## PtVMoS6 (Cm), at 4 GPa
hybrid DFT (HSE06) results
computed band gap: 0.0 eV

## rhombohedral Sn5S3SeTe (#160)
SevenNet-l3i5 (machine-learned potential) results
V/N: 27 Å³/atom

## tetragonal LaCuSb2O7Cl (#123)
DFT (r2SCAN) results
density of states N(E) averaged over approximately EF ± 0.4 eV: 0.112 states/eV per atom
spin polarization near the Fermi level: -60.11 %
largest on-site spin moment: 0.696 Bohr magnetons

## hexagonal Re6CoNi (#187)
DFT (PBEsol) results
remark: doubtful: two programs disagree under PBEsol
index of refraction at 589 nm: 3.371
k (589 nm): 4.485
k (193 nm): 2.942